Calculated properties

compound  symmetry  case  method  remark  result
AgZn2Al  Pmmn  -  r2SCAN+rVV10  -  electronic density of states near the Fermi level (within about 0.2 eV) 0.175 states/eV per atom
NiAs-type titanium arsenide  -  [11-20], [1-100] shear strain component = +3%  DFT (r2SCAN)  -  electronic density of states near the Fermi level (within about 0.2 eV) 0.752 states/eV per atom; avg. Fermi velocity vF 3.131 10⁵ m/s; free-carrier plasma energy averaged over all directions 3.458 eV; orientationally averaged ρλ figure of merit 13.70 10⁻¹⁶ Ω m²; energy relative to the unstrained structure 2.869 meV per atom; shear stress σs 1.755 GPa
PbHgSeTe  P-6m2  using the SnHgSeTe cell parameters  r2SCAN+rVV10  -  electronic density of states near the Fermi level (within about 0.2 eV) 0.177 states/eV per atom
Ru-Al compound Ru₂Al₃  I4/mmm  [100], [001] shear strain component = +1.12%  DFT (r2SCAN)  -  electronic density of states near the Fermi level (within about 0.2 eV) 0.244 states/eV per atom; energy relative to the unstrained structure 0.675 meV per atom; shear stress σs 1.419 GPa
Sr-Ca-Au-Cu compound SrCaAuCu  Amm2  -  HSE12  -  electronic density of states near the Fermi level (within about 0.2 eV) 0.425 states/eV per atom; avg. Fermi velocity vF 6.092 10⁵ m/s
Sc₄In₂AsTe  Cmmm  -  DFT-PBEsol  -  electronic density of states near the Fermi level (within about 0.2 eV) 0.690 states/eV per atom; G_Hill 16.81 GPa; Young's modulus (Voigt–Reuss–Hill average) 46.53 GPa; Poisson's ratio (Hill) 0.384; aggregate compressional wave velocity VP 4.044 km/s; isotropic aggregate VS 1.758 km/s
SrCuSi (strontium copper silicide)  P-6m2  -  r2SCAN+D3(BJ)  -  electronic density of states near the Fermi level (within about 0.2 eV) 0.521 states/eV per atom; avg. Fermi velocity vF 5.506 10⁵ m/s
Au-Ag-Sn compound Au₂AgSn  Pm  using the Au₂InSn cell parameters  DFT-PBEsol  -  electronic density of states near the Fermi level (within about 0.2 eV) 0.373 states/eV per atom; avg. Fermi velocity vF 8.781 10⁵ m/s; free-carrier plasma energy averaged over all directions 6.824 eV; orientationally averaged ρλ figure of merit 10.86 10⁻¹⁶ Ω m²
Sr2Cu  I4/mmm  on the lattice of Sr2Au  DFT-PBEsol  doubtful  electronic density of states near the Fermi level (within about 0.2 eV) 0.980 states/eV per atom; avg. Fermi velocity vF 3.893 10⁵ m/s
HfNbO4  I-4m2  at 12 GPa  vdW-DF3-opt2  -  electronic density of states near the Fermi level (within about 0.2 eV) 0.602 states/eV per atom
Nb-Ni-Zn compound NbNi₂Zn  P4/mmm  -  DFT-PBEsol  -  electronic density of states near the Fermi level (within about 0.2 eV) 0.571 states/eV per atom; avg. Fermi velocity vF 4.186 10⁵ m/s; G_Hill 75.92 GPa; Young's modulus (Voigt–Reuss–Hill average) 200.8 GPa; C11 272.5 GPa; C12 132.3 GPa
Nb-Mo compound NbMo₂  Cmcm  P = 2 GPa  DFT (LDA)  -  electronic density of states near the Fermi level (within about 0.2 eV) 0.525 states/eV per atom
ScIr₂NiB (scandium iridium nickel boride)  P4/mmm  -  DFT (r2SCAN)  -  electronic density of states near the Fermi level (within about 0.2 eV) 0.176 states/eV per atom
MnPt8  I4/mmm  -  DFT-PBEsol  -  electronic density of states near the Fermi level (within about 0.2 eV) 1.208 states/eV per atom; spin polarization around the Fermi energy 27.91 %; largest on-site spin moment 3.638 μ_B
Ti3Ir2AuGa2Al  Amm2  -  DFT (LDA)  -  electronic density of states near the Fermi level (within about 0.2 eV) 0.459 states/eV per atom
VS2  R3m  -1.2% uniaxial strain along [1-100]  PBEsol+SOC  -  electronic density of states near the Fermi level (within about 0.2 eV) 0.608 states/eV per atom; largest on-site spin moment 0.667 μ_B; highest atom-resolved orbital moment mL in absolute value 0.001 μ_B